[MACE-MPA-0 (machine-learned potential)] Sr4CdHgP2As2 (space group Pm): volume per atom = 30.7 Å³/atom
[SevenNet-l3i5 (machine-learned potential)] ordered Nb2.5Ta0.5Ir (space group P-4m2): elastic stiffness coefficient c44 = 38.40 GPa, VRH Poisson's ratio = 0.411, isotropic aggregate VP = 4.848 km s⁻¹, aggregate shear-wave velocity VS = 1.886 km s⁻¹, Debye temperature derived from elastic moduli = 245.6 K
[r2SCAN] Au2AgSn2 (space group P3m1): theoretical density = 10.95 g/cc, average nearest-neighbor distance ⟨dNN⟩ = 2.811 angstrom, a = 4.512 angstrom, lattice parameter c = 6.360 angstrom, mean Au-site bond distance (CN = 11) = 3.112 angstrom
[DD-PBE0] 2H-MoTe2 (space group P63/mmc), +2% biaxial strain in the (0001) plane: calculated band gap = 0.82 eV [experiment: unstrained MoTe2 (2H, P63/mmc): band gap 1.0 eV (bulk, indirect)]